{"compound": "Ga5AlP6", "space_group": "Pmm2", "system": "neutral aluminum on the phosphorus site (AlP) (site 2 of 4), supercell of 24 atoms", "method": "DFT-LDA", "remark": "doubtful", "net magnetic moment of the simulation cell (spin only) [μB]": 0.247, "maximum local spin moment [μB]": 0.062}
{"compound": "Cr2Se3", "space_group": "P-31c", "system": "substitutional zinc on the chromium site (ZnCr) (site 2 of 3), 1/16 substitution", "method": "HSE", "net magnetic moment of the simulation cell (spin only) [μB]": 44.26, "maximum local spin moment [μB]": 3.115}